Computed values

## free-standing ZrO2 slab (parent phase: polar orthorhombic Pca21, orientation: (010), cation layers: 6), polar axis along c, 2 NH3 adsorbed on each surface per 27 Å² cell
one-shot HSE06 on r2SCAN+rVV10 orbitals and geometries results
remark: not checked against measurements; the bare film is only metastable
energy change from the bare film (per NH3 taken up, negative if favorable): -0.977 eV

## slab model of the orthorhombic Pbcn Hf0.5Zr0.5O2 (111) surface (free-standing, 5 cation layers), cations ordered in alternating Hf and Zr planes, 2 H2O added to each face of the 48 Å² surface cell, Miller indices for a 4.9 × 5.7 × 5.2 Å cell
one-shot HSE06 on r2SCAN+rVV10 orbitals and geometries results
remark: the same calculation in r2SCAN+rVV10 missed its lab check; the bare film is only metastable; it may have no barrier to the lower form; only metastable
energy change from the bare film (per H2O taken up, negative if favorable): -1.585 eV

## a free-standing (010) film of 4 cation layers cut from polar orthorhombic (Pca21) HfO2, polar axis c, with 2 H2O taken up on each face per 26 Å² cell
HSE06 on r2SCAN+rVV10 geometries results
remark: the same calculation in r2SCAN+rVV10 missed its lab check; the bare film is only metastable
energy change from the bare film (per H2O taken up, negative if favorable): -1.632 eV

## wurtzite AlN (0001) slab model (space group P63mc, 6 cation layers, no substrate), 2×2 in-plane supercell, A = 33 Å², 1 OH⁻ added to the positive termination and an equal number of H⁺ to the negative one
r2SCAN+rVV10 results
remark: not checked against measurements; unsure, as the film's gap is nearly or fully closed in r2SCAN+rVV10; includes the effect of the field from its faces' net charge; the bare film is only metastable; it may have no barrier to the lower form; only metastable
energy change from the bare film (per pair of charges put on the faces, taking up H2O, negative if favorable): -6.370 eV